Computed values

## extra Ag atom at an interstitial site near the amorphous Al2O3/amorphous InGa3Zn2O8 interface, 1.5 Å into the amorphous InGa3Zn2O8 from interface 2, bonded to 4 O at charge +3, bonded to 3 O + 1 Zn at charge +1
TASK results
remark: one site in one model; one charge is only metastable; the glass itself may hold the carrier; includes a wider rearrangement of the stack; the defect moves or rebonds away from this site; not converged with the cell's size
(+3/+1) charge transition level above the a-InGa3Zn2O8 VBM: -0.14 eV
(+2/+1) charge transition level above the a-InGa3Zn2O8 VBM: -0.28 eV

## an O vacancy with added NH near the interface of amorphous HfO2 on amorphous InGa3Zn2O8, 0.7 Å into the amorphous InGa3Zn2O8 from interface 1
hybrid DFT (HSE06) results
remark: one site in one model; the glass itself may hold the carrier; the passivant doesn't stay bonded at the defect; the defect moves or rebonds away from this site; includes a wider rearrangement of the stack; this method missed its lab check
(+6/+5) charge transition level above the a-InGa3Zn2O8 VBM: 2.14 eV